| Crystal | Symmetry | System | measured | Theory | Remark | Result |
|---|---|---|---|---|---|---|
| Zr4ZnGa3 | Pmm2 | - | - | r2SCAN | - | shear modulus G 69.5 GPa; Young modulus 175 GPa |
| V5Ge | P4_2/mmc | - | - | r2SCAN+rVV10 | - | calculated density 6.86 g cm⁻³; decomposition energy (negative if stable) -10 meV atom⁻¹; cohesive energy (E_coh) 5.07 eV/atom; DOS(EF) 1.12 per eV per atom |
| SrAg9Al2 | I4_1/amd | - | - | HSE06 | - | calculated Eg 0.0 eV |
| Ca5V3O12 | P212121 | - | - | r2SCAN+U | - | shear modulus G 32 GPa; Young modulus 80 GPa |
| Fe3Zn5 | Cmmm | (100) face | - | r2SCAN | - | specific surface energy 1.7 J/m2 |
| Li2B2Se5 | Cmcm | - | - | HSE06+D3 | - | calculated Eg 2.8 eV |
| magnesium tetraboride | Pnma | - | - | diffusion Monte Carlo on cohesion (with LDA's fixed nodes) | - | cohesive energy E_coh from diffusion quantum Monte Carlo 5.27 eV/atom |
| Ca3Ga2O6 | I4/mmm | - | - | HSE06 | - | E_f -2.5 eV/atom |
| Sr2Al3Si | Pmm2 | - | - | r2SCAN | - | shear modulus G 40 GPa; Young modulus 94 GPa |
| Sr2PbO4 | Pbam | - | - | derived from DFT (r2SCAN) | - | band gap of the r2SCAN starting point for G0W0 1.87 eV |
| Sc4Pt7Ge6 | Im-3m | (321) face | - | r2SCAN | - | specific surface energy 1.3 J/m2 |
| CuPt-type In0.5Ga0.5P | - | - | - | r2SCAN+rVV10 | - | E_f -0.4 eV/atom |
| Bi2Ti4O11 | C2/m | no spin | Bi2Ti4O11 (C2/c): density 6.1 g/cm³ (single crystal, pycnometric) | r2SCAN+rVV10 | - | calculated density 6.36 g cm⁻³; cohesive energy (E_coh) 6.11 eV/atom |
| MgCdSe2 | Pmn21 | - | - | HSE06, with r2SCAN's spin-orbit correction | - | calculated absorber band gap in the cell 2.33 eV |
| ordered CdTe0.75Se0.25 | Pmn2_1 | (010) face | - | r2SCAN+rVV10 | - | specific surface energy 0.3 J/m2 |
| Cs6Na2MnW6O24·12H2O | R-3m | - | - | r2SCAN+U+rVV10 | the magnetic order is undecided | maximum local moment m_max 2.72 μ_B; volume magnetization μ0M 0.04 T; energy advantage of parallel spin alignment over the best alternative arrangement 0.0 meV per magnetic atom |
| L10 MnGa | P4/mmm | (201) surface | - | r2SCAN | - | specific surface energy 1.4 J/m2 |
| AgInTeSe | I2_12_12_1 | - | - | HSE06 | - | calculated minimum direct band gap 0.94 eV |
| Zr2ReIn | Fm-3m | - | - | r2SCAN | - | shear modulus G 51 GPa; Young modulus 137 GPa |
| BeGeP2 | I-42d | - | - | HSE06 | - | calculated minimum direct band gap 1.92 eV |
| lithium barium fluoride | Pm-3m | - | - | r2SCAN | - | E_f -3.8 eV/atom |
| Zr8FeRh3 | C222 | - | - | r2SCAN | - | atomic volume 20 Å³/atom |
| alacranite (As8S9) | - | (120) face | - | r2SCAN+rVV10 | - | specific surface energy 0.2 J/m2 |
| chalcopyrite CuGaTe2 | I-42d | - | - | the RPA on the volume (on r2SCAN's orbitals) | - | volume in the random-phase approximation 27.14 Å³/atom |
| chalcopyrite zinc silicon arsenide | - | - | - | AFQMC on cohesion (against r2SCAN) | - | auxiliary-field quantum Monte Carlo correction to the cohesive energy 0.02 eV/atom |
| LaIr3Ge2 | P6/mmm | (10-11) surface | - | r2SCAN | - | specific surface energy 1.4 J/m2 |
| Li2CeN2 | P-3m1 | - | - | r2SCAN | - | atomic volume 12 Å³/atom |
| Sm4InSe2 | Cmcm | (023) face | - | r2SCAN+rVV10 | - | specific surface energy 1.0 J/m2 |
| chromium monogermanide | P2_13 | (110) face | - | r2SCAN | - | E_vac − EF 4.7 eV |
| AgAlCr4S8 | F-43m | - | - | HSE06 | - | E_f -1.0 eV/atom |
| V9O22 | P2_1/m | - | - | r2SCAN | - | E_f -2.5 eV/atom |
| Mg2Rh3Bi | P-3m1 | (11-20) surface | - | r2SCAN | - | specific surface energy 1.2 J/m2 |